Computed values

Within DFT-PBEsol, tetragonal Ag-Pb compound AgPb (space group P4/mmm, tetragonal) ((3+3) SL) is found to have a volume of 23.0 Å³/atom.
Within DFT-PBEsol, trigonal Li2CuHgSb2 (lithium copper mercury antimonide) (space group P3m1, trigonal) ((4+4) SL) is found to have a volume of 20.4 Å³/atom.